DFT results

Formula	Case	Theory	Remark	¹⁷O C_Q [MHz]
amorphous InGaZnO4 of low density (5.24 g/cm³)	O atom (bonded to 2 In, 1 Ga and 1 Zn; 3.87 Å from the defect) at interstitial H (charge +1; as a hydroxyl; nearest metals Zn at 2.4 Å, In at 2.5 Å, In at 2.7 Å, In at 2.7 Å and Zn at 3.6 Å)	HSE06 on r2SCAN geometries	such values missed their lab check; a learned potential made the glass	5.37